Within r²SCAN+rVV10, ReBr3 (space group R-3m) is found to have a bulk over shear modulus of 1.85, a longitudinal sound speed of 2.10 km/s, a transverse sound speed of 1.18 km/s, a mean sound speed of 1.31 km/s, a Debye temperature of 126 K and a minimum lattice thermal conductivity of 0.26 W/(m K).
Ni5In (space group Cmmm) was studied in r²SCAN (remark: metallic, and in good metals electrons carry most of the heat), where its bulk over shear modulus equals 2.36, its longitudinal sound speed equals 5.48 km/s, its transverse sound speed equals 2.85 km/s, its mean sound speed equals 3.19 km/s, its Debye temperature equals 415 K and its minimum lattice thermal conductivity equals 1.2 W/(m K).
Within r²SCAN, rock-salt LuN is found to have a bulk over shear modulus of 1.20, a longitudinal sound speed of 5.77 km/s, a transverse sound speed of 3.62 km/s, a mean sound speed of 3.99 km/s, a Debye temperature of 501 K and a minimum lattice thermal conductivity of 1.3 W/(m K).
CaYPd2 (space group Fm-3m) was studied in r²SCAN (remark: metallic, and in good metals electrons carry most of the heat), where its bulk over shear modulus equals 2.58, its longitudinal sound speed equals 4.25 km/s, its transverse sound speed equals 2.15 km/s, its mean sound speed equals 2.41 km/s, its Debye temperature equals 258 K and its minimum lattice thermal conductivity equals 0.62 W/(m K).
Within r²SCAN, HfTiPt6 (space group P4/mmm) (remark: metallic, and in good metals electrons carry most of the heat) is found to have a bulk over shear modulus of 2.14, a longitudinal sound speed of 4.71 km/s, a transverse sound speed of 2.53 km/s, a mean sound speed of 2.83 km/s, a Debye temperature of 337 K and a minimum lattice thermal conductivity of 0.87 W/(m K).
Within r²SCAN, YMgZn2 (space group P63/mmc) (remark: metallic, and in good metals electrons carry most of the heat) is found to have a bulk over shear modulus of 1.42, a longitudinal sound speed of 4.99 km/s, a transverse sound speed of 3.01 km/s, a mean sound speed of 3.32 km/s, a Debye temperature of 364 K and a minimum lattice thermal conductivity of 0.83 W/(m K).
Within r²SCAN+rVV10, C8H7EuO9S (space group P-1) is found to have a bulk over shear modulus of 2.33, a longitudinal sound speed of 4.51 km/s, a transverse sound speed of 2.36 km/s, a mean sound speed of 2.63 km/s, a Debye temperature of 357 K and a minimum lattice thermal conductivity of 1.1 W/(m K).
Within r²SCAN, HfMnCo2Ir2Al2 (space group P-4m2) (remark: metallic, and in good metals electrons carry most of the heat) is found to have a bulk over shear modulus of 2.01, a longitudinal sound speed of 5.29 km/s, a transverse sound speed of 2.89 km/s, a mean sound speed of 3.23 km/s, a Debye temperature of 401 K and a minimum lattice thermal conductivity of 1.1 W/(m K).